Relaxed structures from a DFT study of Ge on P's site at the P core of the 30° Shockley partial in BP (F-43m)

They can include metastable forms and reference structures, such as a clean host or a free molecule. Learned potentials proposed many of the starting structures, and made any amorphous part.

The defect in the dipole's cell (B288GeP287, charge +1), relaxed in r2SCAN:
576
Lattice="17.1489 -15.7539 0.7958 16.2748 15.7539 -0.6512 0 0 12.8304" pbc="T T T"
P 10.004 7.537 -0.249
B 11.875 8.188 -0.158
B 22.995 8.19 -0.197
P 13.769 4.911 -0.105
P 19.334 4.91 -0.085
B 15.623 5.561 -0.084
B 21.173 5.571 -0.127
P 15.606 7.527 -0.098
P 21.154 7.526 -0.137
B 17.459 8.176 -0.094
P 17.466 10.142 -0.072
P 11.892 10.165 -0.139
B 13.766 10.806 -0.081
B 19.315 10.791 -0.091
P 17.543 2.289 -0.015
B 13.817 2.944 -0.049
B 19.378 2.948 -0.04
P 13.815 12.775 -0.014
P 19.347 12.758 -0.038
B 15.686 13.43 0.007
P 10.326 -0.35 0.13
P 15.792 -0.332 0.085
B 12.129 0.313 0.079
B 17.622 0.323 0.066
B 10.358 -2.335 0.235
B 21.471 -2.282 0.213
P 23.42 -5.55 0.361
B 8.583 -5.029 0.384
B 25.289 -4.866 0.449
P 8.567 -3.115 0.365
P 25.293 -2.863 0.406
P 6.718 -5.627 0.466
B 4.911 -2.34 0.566
B 27.209 -2.255 0.726
P 4.947 -0.339 0.707
B 3.16 0.33 0.796
P 32.963 -0.336 0.925
B 31.146 0.335 0.971
P 3.362 2.308 0.961
B 5.26 2.96 1.033
P 27.365 -0.286 1.09
P 5.303 4.926 1.105
B 27.602 3.02 1.23
P 27.622 4.963 1.26
B 7.188 5.551 1.255
B 9.068 8.211 1.322
P 9.14 2.234 1.427
P 25.77 2.392 1.412
P 10.96 4.899 1.421
B 23.936 5.607 1.374
P 23.924 7.548 1.379
B 10.998 2.927 1.488
B 22.144 2.965 1.504
P 16.558 4.908 1.529
P 22.106 4.925 1.464
B 12.822 5.56 1.48
B 18.404 5.56 1.519
P 12.811 7.533 1.462
P 18.385 7.522 1.506
B 14.674 8.181 1.501
B 20.23 8.174 1.478
P 20.231 10.131 1.495
P 14.687 10.151 1.525
B 16.547 10.8 1.541
P 7.657 -0.538 1.617
B 20.408 0.331 1.642
P 14.762 2.288 1.58
P 20.317 2.296 1.564
B 16.606 2.943 1.577
P 16.59 12.768 1.601
B 18.445 13.425 1.591
B 16.823 -12.773 1.747
P 13.027 -0.34 1.711
P 18.576 -0.329 1.672
P 24.076 -0.278 1.666
B 9.377 0.289 1.721
B 14.858 0.322 1.682
P 14.969 -13.434 1.758
P 16.87 -10.807 1.809
B 18.73 -10.155 1.825
P 18.747 -8.186 1.849
B 15.037 -7.531 1.845
P 15.021 -5.569 1.833
B 16.867 -4.915 1.823
P 11.281 -2.974 1.842
P 16.823 -2.95 1.776
B 13.11 -2.306 1.787
B 18.667 -2.294 1.773
B 13.188 -10.142 1.855
P 13.192 -8.185 1.873
B 20.609 -7.535 1.89
P 20.603 -5.564 1.872
B 11.319 -4.937 1.885
B 22.464 -4.903 1.931
P 22.432 -2.93 1.864
B 24.284 -2.235 1.922
P 24.353 -8.212 2.028
B 9.501 -7.568 1.971
P 9.49 -5.627 1.975
B 7.651 -2.435 1.973
B 25.763 0.533 1.989
P 26.232 -5.551 2.095
B 5.797 -4.978 2.093
P 5.812 -3.03 2.124
B 28.114 -4.923 2.249
P 28.154 -2.95 2.32
B 6.012 0.295 2.294
B 30.053 -2.314 2.391
P 2.257 -0.341 2.376
B 0.441 0.332 2.422
P 30.242 -0.335 2.558
B 28.461 0.336 2.639
P 6.21 2.259 2.629
P 28.515 2.329 2.781
B 8.128 2.867 2.937
P 8.131 4.868 2.902
B 26.702 5.612 2.885
B 24.842 3.112 2.979
P 24.842 5.013 2.973
B 10.003 5.548 2.991
P 10.003 7.538 2.959
B 23.002 8.182 3.01
P 11.959 2.275 3.138
P 23.058 2.332 3.113
P 13.765 4.907 3.103
P 19.339 4.91 3.121
B 15.62 5.56 3.123
B 21.179 5.569 3.079
P 15.605 7.527 3.109
P 21.158 7.526 3.07
B 11.874 8.189 3.051
B 17.459 8.178 3.113
P 17.469 10.144 3.134
P 11.889 10.167 3.072
B 13.762 10.807 3.13
B 19.321 10.795 3.116
B 23.093 0.353 3.218
P 17.549 2.29 3.191
B 13.811 2.94 3.16
B 19.385 2.947 3.166
P 13.808 12.776 3.199
P 19.357 12.761 3.168
B 15.678 13.431 3.22
P 17.726 -13.438 3.343
P 15.809 -0.331 3.289
P 21.305 -0.318 3.281
B 12.072 0.311 3.306
B 17.642 0.324 3.269
B 14.074 -12.764 3.385
B 19.598 -12.776 3.365
P 14.104 -10.801 3.441
P 19.652 -10.809 3.431
B 15.953 -10.149 3.422
P 15.963 -8.184 3.445
B 17.816 -7.533 3.449
P 17.803 -5.567 3.436
B 14.091 -4.92 3.437
P 14.048 -2.957 3.392
P 19.613 -2.949 3.402
B 15.885 -2.297 3.368
B 21.46 -2.281 3.423
P 10.237 -0.369 3.369
B 21.525 -10.163 3.491
P 10.428 -8.204 3.549
P 21.546 -8.188 3.511
B 12.268 -7.537 3.488
P 12.252 -5.581 3.478
B 19.656 -4.914 3.457
B 10.35 -2.329 3.453
B 23.417 -7.539 3.6
P 23.421 -5.551 3.567
B 8.558 -4.966 3.594
P 8.538 -3.007 3.588
P 25.305 -2.875 3.607
P 6.717 -5.622 3.675
B 25.294 -4.872 3.654
B 4.936 -2.346 3.775
B 27.233 -2.267 3.916
P 5.066 -0.365 3.892
B 25.798 0.529 3.877
B 3.237 0.323 3.972
P 27.476 -0.301 4.19
P 32.937 -0.336 4.156
B 31.117 0.334 4.206
P 3.375 2.304 4.16
B 5.27 2.944 4.229
P 5.309 4.919 4.306
B 27.616 3.025 4.408
P 25.793 2.386 4.479
P 27.627 4.963 4.459
B 7.189 5.55 4.461
B 9.067 8.212 4.531
P 9.115 2.23 4.643
P 10.954 4.895 4.63
B 23.935 5.608 4.607
P 23.924 7.549 4.603
B 10.988 2.919 4.697
B 22.139 2.967 4.722
P 16.559 4.908 4.735
P 22.104 4.927 4.68
B 12.819 5.557 4.688
B 18.405 5.56 4.724
P 12.81 7.53 4.669
P 18.384 7.522 4.713
B 14.674 8.179 4.708
B 20.229 8.172 4.685
P 14.689 10.148 4.731
P 20.227 10.128 4.704
B 16.55 10.799 4.747
P 24.181 -0.272 4.764
P 14.765 2.288 4.783
P 20.314 2.296 4.78
B 16.608 2.943 4.782
P 16.594 12.767 4.805
B 18.45 13.425 4.794
P 13.046 -0.341 4.9
P 18.568 -0.329 4.896
B 14.869 0.323 4.876
B 20.392 0.331 4.872
P 14.962 -13.434 4.973
B 16.819 -12.772 4.961
P 16.868 -10.806 5.019
B 18.728 -10.153 5.035
P 15.022 -5.569 5.042
B 16.867 -4.915 5.032
P 11.291 -2.979 5.045
P 16.822 -2.951 4.985
B 13.117 -2.306 4.99
B 18.665 -2.295 4.984
B 9.276 0.279 4.98
B 13.191 -10.14 5.06
P 13.194 -8.184 5.08
P 18.747 -8.184 5.058
B 15.038 -7.531 5.053
B 20.61 -7.532 5.099
P 20.605 -5.56 5.08
B 11.323 -4.94 5.088
B 22.469 -4.897 5.136
P 22.442 -2.921 5.067
B 24.307 -2.227 5.112
P 24.353 -8.212 5.236
B 9.501 -7.568 5.166
P 9.493 -5.628 5.163
P 26.229 -5.549 5.305
B 5.793 -4.984 5.305
B 7.624 -2.432 5.26
P 5.796 -3.041 5.351
B 28.108 -4.918 5.462
P 28.143 -2.941 5.536
B 30.037 -2.309 5.605
P 2.29 -0.341 5.56
B 0.471 0.332 5.611
B 5.908 0.313 5.556
P 7.613 -0.538 5.664
P 30.154 -0.325 5.794
B 28.31 0.358 5.877
P 6.188 2.272 5.852
P 28.469 2.335 5.993
P 8.127 4.873 6.113
B 26.708 5.601 6.089
B 8.121 2.876 6.152
B 24.904 2.96 6.178
P 24.874 4.932 6.175
B 10.002 5.548 6.199
P 10.003 7.537 6.166
B 22.995 8.189 6.217
P 11.969 2.278 6.341
P 23.083 2.312 6.314
P 13.768 4.909 6.31
P 19.335 4.911 6.33
B 15.623 5.561 6.33
B 21.173 5.571 6.288
P 15.606 7.527 6.317
P 21.155 7.527 6.278
B 11.875 8.187 6.257
B 17.459 8.177 6.321
P 17.466 10.142 6.343
P 11.891 10.164 6.276
B 13.765 10.806 6.334
B 19.315 10.791 6.325
B 23.227 0.356 6.399
P 17.544 2.29 6.399
B 13.817 2.943 6.365
B 19.379 2.949 6.374
P 13.814 12.774 6.401
P 19.341 12.756 6.379
B 15.684 13.43 6.422
P 17.736 -13.437 6.546
P 15.797 -0.332 6.498
P 21.377 -0.319 6.468
B 12.129 0.314 6.488
B 17.626 0.324 6.48
B 14.051 -12.77 6.596
B 19.606 -12.778 6.568
P 14.096 -10.804 6.649
P 19.655 -10.811 6.636
B 15.948 -10.151 6.63
P 17.804 -5.566 6.644
B 14.089 -4.921 6.645
P 14.046 -2.958 6.601
P 19.619 -2.945 6.608
B 15.882 -2.298 6.576
B 21.471 -2.282 6.628
P 10.332 -0.366 6.556
B 21.528 -10.168 6.696
P 15.962 -8.185 6.653
P 21.547 -8.191 6.716
B 12.266 -7.541 6.695
B 17.816 -7.532 6.657
P 12.25 -5.583 6.686
B 19.659 -4.912 6.664
B 10.367 -2.344 6.655
P 10.425 -8.206 6.754
B 23.417 -7.539 6.807
P 23.419 -5.549 6.776
B 8.58 -5.029 6.792
P 8.578 -3.115 6.789
P 25.293 -2.863 6.822
P 6.719 -5.627 6.882
B 25.289 -4.866 6.864
B 4.905 -2.346 6.987
B 27.208 -2.255 7.141
P 4.958 -0.351 7.126
B 3.171 0.333 7.203
P 32.958 -0.336 7.338
B 31.143 0.335 7.385
P 3.364 2.311 7.377
P 27.364 -0.286 7.505
B 5.266 2.951 7.451
P 5.306 4.923 7.519
B 27.601 3.02 7.645
P 27.622 4.962 7.675
B 7.188 5.553 7.671
B 9.068 8.212 7.737
P 9.144 2.241 7.844
P 25.77 2.392 7.827
P 10.961 4.902 7.836
B 23.937 5.606 7.788
P 23.924 7.546 7.794
B 11.003 2.93 7.902
B 22.144 2.965 7.919
P 16.559 4.908 7.944
P 22.106 4.925 7.879
B 12.823 5.561 7.895
B 18.405 5.561 7.933
P 12.811 7.533 7.876
P 18.385 7.522 7.921
B 14.674 8.181 7.916
B 20.231 8.174 7.893
P 20.23 10.131 7.911
P 14.687 10.151 7.94
P 7.676 -0.543 8.027
P 14.764 2.289 7.993
P 20.318 2.296 7.979
B 16.607 2.944 7.991
B 16.547 10.8 7.955
P 16.589 12.767 8.016
B 18.443 13.425 8.007
P 13.037 -0.34 8.12
P 18.577 -0.329 8.087
P 24.076 -0.277 8.082
B 9.39 0.292 8.129
B 14.863 0.323 8.091
B 20.408 0.331 8.057
P 14.967 -13.434 8.172
B 16.821 -12.772 8.162
P 16.869 -10.806 8.224
B 18.729 -10.154 8.24
P 15.022 -5.569 8.249
B 16.867 -4.915 8.238
P 16.824 -2.95 8.191
B 13.115 -2.306 8.201
B 18.668 -2.294 8.189
B 13.188 -10.142 8.271
P 13.192 -8.186 8.289
P 18.747 -8.185 8.265
B 15.038 -7.531 8.26
B 20.609 -7.534 8.305
P 20.602 -5.563 8.287
B 11.322 -4.941 8.299
B 22.463 -4.902 8.346
P 11.288 -2.978 8.263
P 22.432 -2.93 8.279
B 24.284 -2.234 8.337
P 24.353 -8.21 8.444
B 9.503 -7.572 8.379
P 9.494 -5.633 8.384
B 7.651 -2.442 8.383
B 25.762 0.534 8.405
P 26.232 -5.551 8.51
B 5.798 -4.98 8.509
P 5.809 -3.032 8.545
B 28.114 -4.922 8.664
P 28.154 -2.949 8.735
B 6.022 0.296 8.707
B 30.053 -2.314 8.805
P 2.254 -0.341 8.784
B 0.438 0.333 8.829
P 30.24 -0.335 8.973
P 6.217 2.261 9.05
B 28.461 0.336 9.054
P 28.514 2.33 9.196
P 8.134 4.872 9.317
B 26.702 5.613 9.299
B 8.139 2.872 9.359
B 24.842 3.112 9.394
P 24.842 5.014 9.388
B 10.006 5.552 9.406
P 10.004 7.54 9.374
B 23.001 8.179 9.424
P 23.057 2.332 9.528
P 13.768 4.91 9.518
P 19.338 4.909 9.537
B 15.622 5.561 9.538
B 21.179 5.568 9.494
P 15.606 7.528 9.524
P 21.157 7.524 9.485
B 11.875 8.19 9.466
B 17.459 8.177 9.528
P 17.468 10.144 9.549
P 11.89 10.168 9.486
B 13.763 10.808 9.545
B 19.32 10.794 9.531
B 23.093 0.353 9.633
P 11.964 2.28 9.553
P 17.549 2.29 9.606
B 13.814 2.943 9.573
B 19.385 2.946 9.581
P 13.809 12.776 9.614
P 19.357 12.761 9.584
B 15.678 13.431 9.635
P 15.808 -0.331 9.703
P 21.305 -0.317 9.696
B 12.086 0.313 9.704
B 17.641 0.324 9.684
P 17.725 -13.437 9.756
B 14.073 -12.763 9.801
B 19.596 -12.775 9.779
P 19.651 -10.809 9.846
B 15.952 -10.149 9.837
P 14.049 -2.957 9.809
P 19.613 -2.948 9.817
B 15.886 -2.297 9.783
B 21.46 -2.281 9.839
P 10.26 -0.363 9.78
P 14.104 -10.801 9.856
B 21.524 -10.163 9.904
P 15.963 -8.184 9.86
P 21.546 -8.188 9.924
B 12.268 -7.538 9.903
B 17.816 -7.532 9.864
P 12.253 -5.582 9.894
P 17.803 -5.566 9.852
B 14.091 -4.92 9.852
B 19.656 -4.914 9.872
B 10.352 -2.328 9.866
P 10.428 -8.203 9.963
B 23.417 -7.538 10.015
P 23.421 -5.55 9.983
B 8.563 -4.979 9.993
P 8.543 -3.027 10.002
P 25.305 -2.875 10.023
P 6.717 -5.626 10.09
B 25.294 -4.871 10.069
B 4.934 -2.345 10.196
B 27.233 -2.267 10.332
P 5.052 -0.357 10.315
B 25.798 0.529 10.293
B 3.224 0.324 10.369
P 27.476 -0.3 10.606
P 32.939 -0.336 10.568
B 31.118 0.334 10.619
P 3.373 2.304 10.571
B 5.268 2.95 10.644
P 5.308 4.922 10.718
B 27.616 3.026 10.823
P 25.793 2.387 10.894
P 27.626 4.966 10.875
B 7.19 5.55 10.876
B 9.068 8.212 10.946
P 10.964 4.907 11.045
B 23.935 5.608 11.022
P 23.923 7.55 11.019
P 9.142 2.246 11.056
B 10.998 2.941 11.11
B 22.139 2.967 11.137
P 22.104 4.927 11.096
B 12.825 5.565 11.103
B 18.403 5.558 11.139
P 12.814 7.535 11.084
P 18.382 7.518 11.128
B 14.676 8.182 11.124
B 20.225 8.167 11.1
P 20.222 10.119 11.12
P 14.69 10.15 11.146
P 24.181 -0.272 11.179
P 14.764 2.288 11.199
P 20.314 2.296 11.195
B 16.607 2.943 11.197
P 16.558 4.907 11.15
B 16.55 10.8 11.162
P 16.595 12.767 11.221
B 18.45 13.426 11.209
P 13.043 -0.339 11.315
P 18.566 -0.329 11.312
B 14.867 0.323 11.29
B 20.39 0.331 11.287
P 14.962 -13.434 11.388
B 16.819 -12.772 11.375
P 16.868 -10.806 11.434
B 18.728 -10.153 11.45
B 16.866 -4.915 11.447
P 16.821 -2.95 11.401
B 13.115 -2.305 11.405
B 18.665 -2.295 11.4
B 9.352 0.321 11.355
B 13.191 -10.139 11.475
P 13.193 -8.184 11.496
P 18.747 -8.184 11.473
B 15.038 -7.53 11.468
B 20.61 -7.533 11.513
P 15.021 -5.569 11.458
P 20.605 -5.56 11.495
B 11.322 -4.939 11.502
P 11.287 -2.976 11.462
P 22.442 -2.921 11.482
B 24.307 -2.227 11.528
B 9.501 -7.567 11.581
P 9.491 -5.625 11.578
B 22.469 -4.897 11.552
B 7.626 -2.511 11.648
P 24.354 -8.212 11.651
P 26.229 -5.549 11.72
B 5.781 -4.995 11.719
P 5.802 -3.058 11.762
B 28.109 -4.918 11.877
P 28.144 -2.94 11.952
B 30.037 -2.309 12.02
Ge 7.61 -0.524 11.998
P 2.289 -0.34 11.974
B 0.471 0.332 12.023
B 5.822 0.362 11.972
P 30.157 -0.325 12.209
B 28.312 0.358 12.292
P 6.173 2.276 12.266
P 28.469 2.336 12.408
P 8.127 4.868 12.527
B 26.707 5.604 12.505
B 8.12 2.869 12.562
B 24.904 2.961 12.593
P 24.873 4.933 12.591
B 10.003 5.549 12.614
P 23.083 2.313 12.729
B 23.227 0.356 12.814
P 11.97 2.28 12.757
P 21.377 -0.319 12.884
P 17.736 -13.438 12.96
B 14.052 -12.77 13.012
B 19.605 -12.779 12.982
B 15.948 -10.152 13.046
P 14.043 -2.956 13.017
P 19.619 -2.945 13.023
B 15.88 -2.297 12.992
P 14.096 -10.804 13.065
P 19.655 -10.812 13.051
B 21.528 -10.168 13.11
P 15.962 -8.185 13.068
P 21.547 -8.191 13.131
B 12.265 -7.539 13.111
B 17.816 -7.533 13.072
P 12.247 -5.581 13.102
P 17.804 -5.566 13.059
B 14.087 -4.919 13.061
B 19.659 -4.912 13.079
P 10.423 -8.201 13.172
B 23.417 -7.539 13.223
